Formula	Space group	Functional	Remark	Formation enthalpy [eV per atom]
BeHg3S4	I-42m	r2SCAN	doubtful	-0.43
magnesium tin oxide MgSnO₂	Pmmn, No. 59	revTPSS	doubtful: it includes the strain energy of another functional's geometry	-1.80
Zn2Cd2SSe2Te	Amm2	MACE-MPA-0 (machine-learned potential)	-	-0.60
Pb3Zn5S6Te2	P3m1	r2SCAN	-	-0.62
TaV3Ir2Co4	Pmn21	PBEsol	-	-0.30
strontium zirconium tin oxide Sr₂ZrSnO₆	P2₁/c, No. 14	PBEsol	-	-2.88
WCrCo₆ intermetallic	Pmm2, No. 25	PBEsol	doubtful	-0.05
lanthanum scandium aluminum oxide LaScAl₂O₆	P-3m1, No. 164	r2SCAN	doubtful: it includes the strain energy of another functional's geometry	-3.42
BaBiSe2F	P4/nmm	HSE06	-	-1.86
Pd₃Ag₂Pb intermetallic	Cmmm, No. 65	LDA	doubtful: it includes the strain energy of another functional's geometry	-0.15
calcium scandium hafnium oxide CaSc₂HfO₆	P-6m2, No. 187	r2SCAN	-	-3.37
TaW₂ intermetallic	Fd-3m, No. 227	optB88-vdW	-	0.07
AsTe₂	C2/m, No. 12	PBEsol	-	0.03
lanthanum hafnium zirconium oxide La₄HfZrO₁₀	Amm2, No. 38	rSCAN	doubtful: it includes the strain energy of another functional's geometry	-3.77
MoNbSi₂C₄	P3m1, No. 156	RPA@r²SCAN	-	0.24
potassium indium selenide KInSe₂	I-42d, No. 122	HSE06	-	-1.01